Task: estimate the MACE-MPA-0 (machine-learned potential) result for Se substituting for O in HfSiO (P4/nmm) (1 in 8).
Answer: ΔE$_{sub}$ 4.5 eV

Q: What does PBE+D3(BJ) give for Bi$_2$InSbTe$_4$Se$_2$ (#8)?
A: The crystallographic density D$_x$ is 7.184 g cm⁻³, the mean distance to the closest neighbouring atom is 2.918 Å, the cell length a is 19.75 Å, the lattice parameter b is 4.257 Å, the length of lattice vector c is 7.351 Å and the conventional unit cell angle β is 98.24 °.

Q: What does DFT (PBEsol) give for the Cd$_3$ZnS$_2$Se$_2$ (11$\bar{2}$0) surface (#160) (film thickness 6.2 Å)?
A: The CBM depth below vacuum is 4.1 eV.

Q: What does DFT-LDA give for CuGaSeTe (#24)?
A: The cell length a is 5.722 Å, the lattice parameter b is 5.734 Å and the length of lattice vector c is 11.36 Å.

Q: What does r²SCAN+D3(BJ) give for a freestanding sheet of In$_3$GaTe$_4$ (indium gallium telluride) (#6) (thickness of 2 layers)?
A: The cleavage energy is 0.2 J/m².

Task: estimate the DFT (PBE) result for a (0 1 0)-oriented surface of BaSe$_2$ (barium selenide) (#15) (film thickness 12.0 Å).
Answer: IP 3.8 eV

Task: estimate the DFT (PBEsol) result for the Al$_2$BAs$_3$ (11$\bar{2}$0) surface (#156) (film thickness 3.8 Å).
Answer: theoretical energy gap 1.5 eV

Q: What does HSE06@PBE give for a (0001)-oriented surface of quartz (SiO$_2$) (#154) (film thickness 9.1 Å)?
A: The CBM depth below vacuum is 4.1 eV.
In the lab, SiO2 (phase not stated) shows an electron affinity of 0.9 eV.